Simulation summary

crystal & space group & case & theory & S (300 K, doping 1e+18 cm⁻³) [μV K⁻¹] & S (300 K, doping 1e+19 cm⁻³) [μV K⁻¹] & S (300 K, doping 1e+20 cm⁻³) [μV K⁻¹] & S (300 K, doping 1e+21 cm⁻³) [μV K⁻¹] \\
\hline
scandium fluoride (ScF$_3$) & P6/mmm, hexagonal & electron transport & HSE06 with spin–orbit coupling & -696 & -498 & -303 & -120 \\
ramsdellite-type titanium dioxide & - & mobile holes (h⁺) & r2SCAN with spin–orbit coupling & 628 & 430 & 237 & 92 \\